Simulation summary

We ran DFT-r2SCAN on ThBi (Fm-3m) and found that its calculated energy band gap is 0.00 eV.

Experimentally, K3AsO4 (phase not stated) has a formation enthalpy of -1668.8 kJ/mol, or -2.1619 eV/atom (298 K). When K3AsO4 (I-42m, no. 121) is calculated with DFT-r2SCAN, the formation enthalpy is -1.83 eV per atom.

We ran DFT-HSE06 on Ca2BiMnO6 (P-1, no. 2) and found that its formation enthalpy is -2.02 eV per atom.

When Zr4N3 (C2/m, no. 12) (compare: mixture) is calculated with RPBE, the RPBE equilibrium volume is 14.15 Å³ per atom and the RPBE formation energy is -1.382 eV per atom.

When PaV3O6 (R3, no. 146) is calculated with r2SCAN+rVV10, the largest site-resolved magnetic moment is 1.88 Bohr magnetons, the saturation magnetization is 0.20 T and the energetic preference for ferromagnetism over the lowest-lying alternative ordering is -79 meV per magnetic atom.

We ran DFT-PBEsol on FeB2 (Pnma) and found that its formation enthalpy is -0.39 eV per atom.

When AgZnGaS3 (Cm, no. 8) is calculated with DFT-r2SCAN, the formation enthalpy is -0.73 eV per atom.

When a (10-17) slab of Ca2PF (R-3m, no. 166) is calculated with DFT-r2SCAN, the ionization energy is 3.90 eV.

When Hf2ZnB2 (Cmmm, no. 65) is calculated with DFT-r2SCAN, the magnetization M is 0.00 μB per atom.

When HAsO3 (P2_1/c, no. 14) is calculated with diffusion Monte Carlo on cohesion (with LDA's fixed nodes), the diffusion Monte Carlo cohesive energy is 3.965 eV per atom.

We ran AFQMC on cohesion (against r2SCAN+rVV10) on S (R-3, no. 148) and found that its change in cohesive energy on going from DFT to auxiliary-field QMC is -0.04 eV per atom.

We ran r2SCAN+U on GeV3O9 (P-1, no. 2) and found that its largest site-resolved magnetic moment is 0.66 Bohr magnetons, its saturation magnetization is 0.00 T and its energetic preference for ferromagnetism over the lowest-lying alternative ordering is -2 meV per magnetic atom.